DFT results

CaAl2Si2-type BaMg2As2 [P-3m1], Mg vacancy, in the growth that favours it most | r²SCAN+rVV10 with HSE06 band edges | formation energy for E_F in the middle of the band gap: 1.68 eV
TiGeO4 [P21/c], Ge vacancy, in the growth that favours it most | r²SCAN with HSE06 band edges (remark: further charges may be stable) | formation energy for E_F in the middle of the band gap: 3.92 eV
Bi14Mo5O36 [C2, no. 5], substitutional Pb impurity at the Bi site (Pb_Bi), Wyckoff 4c, x = 0.24, y = 0.0, z = 0.81, in the chemical potential limit that most favors the defect | r²SCAN with HSE06 band edges | formation energy for E_F in the middle of the band gap: 0.35 eV
MgZnSe2 [P3m1, no. 156], Se antisite on the Zn site (Se_Zn), at the allowed chemical potentials that minimize its formation energy | r²SCAN+rVV10 with HSE06 band edges (remark: further charges may be stable) | formation energy for E_F in the middle of the band gap: 1.68 eV
rock-salt magnesium selenide, substitutional N impurity at the Se site (N_Se), at the allowed chemical potentials that minimize its formation energy | r²SCAN with HSE06 band edges (remark: further charges may be stable) | formation energy for E_F in the middle of the band gap: 1.56 eV
KSc2F7 [Cmmm], Ba on K's site, in the growth that favours it most | r²SCAN with HSE06 band edges (remark: further charges may be stable; Its formation energy is below zero at every Fermi level, so either the crystal takes up this defect in bulk, or a competing phase that would limit it isn't listed) | formation energy for E_F in the middle of the band gap: -2.99 eV
perovskite cesium calcium fluoride, Ca antisite on the Cs site (Ca_Cs), at the allowed chemical potentials that minimize its formation energy | r²SCAN with HSE06 band edges | formation energy for E_F in the middle of the band gap: -0.92 eV
Cu4Zr7S16 [R3m, no. 160], Cu antisite on the Zr site (Cu_Zr), 9b site (0.17, 0.83, 0.89), under growth conditions most favorable to the defect | r²SCAN with HSE06 band edges (remark: further charges may be stable) | formation energy for E_F in the middle of the band gap: 1.57 eV
CuAu-ordered GaAlN2, substitutional Mg impurity at the Al site (Mg_Al), at the allowed chemical potentials that minimize its formation energy | r²SCAN with HSE06 band edges (remark: further charges may be stable) | formation energy for E_F in the middle of the band gap: 0.93 eV
B1 lead selenide, substitutional Bi impurity at the Pb site (Bi_Pb), at the allowed chemical potentials that minimize its formation energy | r²SCAN+rVV10 with HSE06 band edges (remark: further charges may be stable) | formation energy for E_F in the middle of the band gap: -0.02 eV
MgHgZn2S4 [I-42m, no. 121], H in an interstitial position (H_i), at the allowed chemical potentials that minimize its formation energy | r²SCAN with HSE06 band edges (remark: further charges may be stable) | formation energy for E_F in the middle of the band gap: 1.27 eV
4H-germanium, B substitutional (B_Ge), at (0, 0, 0.09), Wyckoff 4e, for the growth condition that minimizes the defect's E_f | r²SCAN with HSE06 band edges | formation energy for E_F in the middle of the band gap: 0.64 eV
Nd(IO3)3 [P21/c], interstitial O, in equilibrium with the phases into which the crystal would decompose | r²SCAN with HSE06 band edges | formation energy for E_F in the middle of the band gap: 1.50 eV
Ba2BiO4 [P1, no. 1], H in an interstitial position (H_i), at the allowed chemical potentials that minimize its formation energy | r²SCAN with HSE06 band edges (remark: further charges may be stable) | formation energy for E_F in the middle of the band gap: 0.83 eV
K2Na4Be2O5 [P42/mnm, no. 136], native O interstitial (O_i), at the allowed chemical potentials that minimize its formation energy | r²SCAN with HSE06 band edges (remark: further charges may be stable) | formation energy for E_F in the middle of the band gap: 1.30 eV
Ruddlesden-Popper Sr2SnO4 [I4/mmm], N on O's site, site 4c at 0 0.5 0, in the growth that favours it most | r²SCAN with HSE06 band edges (remark: further charges may be stable) | formation energy for E_F in the middle of the band gap: 2.69 eV